Task: estimate the DFT (PBEsol) result for a (11-20) film of SrGaAl (about 11 Å thick).
Answer: lattice constant a 4.715 Å, lattice constant b 7.606 Å, mean distance to the nearest neighbour 2.816 Å and height between the outermost atoms 8.822 Å

Task: estimate the r2SCAN+D3(BJ) result for a (0001)-oriented hexagonal Cs surface (space group P6₃/mmc, no. 194) (4.4 Å thick) (remark: doubtful: it includes the strain energy of another functional's geometry).
Answer: surface energy 0.1 J/m²

Task: estimate the PET-OMAD-S (machine-learned potential) result for a (1 1 0)-oriented cubic NaPtInPb surface (space group F4̄3m, no. 216) (9.7 Å thick).
Answer: surface energy 0.3 J/m²

Q: What does DFT (PBE) give for the (0001) surface of Li2AgP (space group P63/mmc) (15.3 Å film)?
A: The mean distance to the nearest neighbour is 2.522 Å, the distance between the film's outermost nuclei is 13.83 Å and the shortest distance between two atoms is 2.496 Å.

Task: estimate the DFT-LDA result for a (1 0 0)-oriented orthorhombic Ni₂GaBi surface (space group Pmn2₁, no. 31) (8.1 Å thick).
Answer: work function 4.6 eV

Q: What does DFT (PBEsol) give for Pb substituting for Nb (site 5 of 5) in Ta3Nb5N8 (space group Pm) (10% Pb)?
A: The lattice constant a is 5.163 Å, the lattice constant b is 5.577 Å, the lattice constant c is 5.969 Å, the mean distance from the doped site to its 6 nearest neighbours is 2.418 Å and the change in volume per atom is 2.875 %.

Task: estimate the DFT-LDA result for a sheet of Sn2S3Se (space group Cm) (2 layers).
Answer: electron affinity 5.6 eV

Task: estimate the DFT (PBE) result for As at the Se position in sulvanite Cu₃NbSe₄ (space group P4̄3m, no. 215) (1-in-16 replacement).
Answer: lattice constant a 5.733 Å, mean distance from the doped site to its 4 nearest neighbours 2.453 Å and change in volume per atom 0.051 %